Calculated properties

r²SCAN predicts that a Ga atom (bonded to 4 O; 2.96 Å from the defect) at an O vacancy holding one H (charge -1; as H on metal; the missing O was bonded to 1 In and 2 Ga; nearest metals Ga at 1.7 Å, In at 1.9 Å, Ga at 2.1 Å, Ga at 3.1 Å and Ga at 3.6 Å) in non-crystalline In-Ga oxide of metal composition In:Ga = 1:5 (remark: not checked against measurements; a learned potential made the glass; metals trap two of the electrons, and in HSE06 such forms are almost never as stable as charge +1; without the cell's charged background, about 0.2 eV higher per unit of positive charge; with the core hole its sign may differ) has an initial-state gallium 1s core-electron binding energy minus its mean value in the film without defects of 0.14 eV and a Ga 1s binding energy shift in the initial-state approximation, relative to the same atom without the defect of 0.14 eV. r²SCAN predicts that a Ga atom (with a share of the trapped electrons; neighbours O at 1.90, 1.96 and 1.99 Å; nearest metal Zn at 2.60 Å; 1.54 Å from the defect) at an O vacancy (charge 0; the missing O was bonded to 1 Ga and 2 Zn; nearest metals Ga at 1.5 Å, Zn at 1.6 Å, Zn at 2.5 Å, Ga at 3.2 Å and Ga at 3.5 Å) in non-crystalline Ga-Zn oxide of metal composition Ga:Zn = 5:1 (remark: not checked against measurements; a learned potential made the glass; with the core hole its sign may differ) has an initial-state gallium 1s core-electron binding energy minus its mean value in the film without defects of -0.19 eV and a Ga 1s binding energy shift in the initial-state approximation, relative to the same atom without the defect of 0.02 eV. r²SCAN gives a Ga atom (bonded to 4 O; 3.49 Å from the defect) at interstitial H (charge -1; as H on metal; nearest metals Ga at 1.5 Å, Ga at 2.6 Å, Ga at 3.4 Å, Ga at 3.4 Å and Ga at 3.5 Å) in amorphous Ga₂O₃ (remark: not checked against measurements; a learned potential made the glass; usually not the lowest form at this charge; without the cell's charged background, about 0.2 eV higher per unit of positive charge; with the core hole its sign may differ) an initial-state gallium 1s core-electron binding energy minus its mean value in the film without defects of -0.20 eV and a Ga 1s binding energy shift in the initial-state approximation, relative to the same atom without the defect of 0.03 eV. r²SCAN gives a Ga atom (bonded to 4 O; 3.93 Å from the defect) at interstitial H (charge +1; as a hydroxyl; nearest metals Ga at 2.3 Å, Zn at 2.5 Å, Ga at 2.7 Å, In at 2.7 Å and Ga at 3.0 Å) in amorphous oxide with a metal composition of In:Ga:Zn = 3:2:1 (remark: not checked against measurements; a learned potential made the glass; without the cell's charged background, about 0.2 eV higher per unit of positive charge; with the core hole its sign may differ) an initial-state gallium 1s core-electron binding energy minus its mean value in the film without defects of 0.20 eV and a Ga 1s binding energy shift in the initial-state approximation, relative to the same atom without the defect of 0.04 eV.